Compound & Space group & Theory & Result \\
\hline
tetragonal GaAlSb$_{2}$ & #115 & r²SCAN & slope of the VB edge energy vs. temperature at T = 300 K in a fixed cell 0.15 meV/K; shift of the valence band top due to zero-point vibrations in a fixed cell 18 meV; phonon-induced shift of the valence band top at T = 300 K in a fixed cell 51 meV \\
monoclinic Zn$_{3}$V$_{2}$O$_{8}$ & #15 & r²SCAN & CBM shift per unit temperature at 300 K excluding lattice expansion -0.40 meV/K; ZPR_c at fixed lattice constants -270 meV; CBM renormalization at 300 K without thermal expansion -340 meV \\
chalcopyrite MgSiP$_{2}$ & - & r²SCAN & CBM shift per unit temperature at 300 K excluding lattice expansion -0.09 meV/K; ZPR_c at fixed lattice constants -34 meV; CBM renormalization at 300 K without thermal expansion -49 meV \\
beta-Ge$_{3}$N$_{4}$ & #176 & r²SCAN & slope of the VB edge energy vs. temperature at T = 300 K in a fixed cell 0.37 meV/K; shift of the valence band top due to zero-point vibrations in a fixed cell 234 meV; phonon-induced shift of the valence band top at T = 300 K in a fixed cell 293 meV \\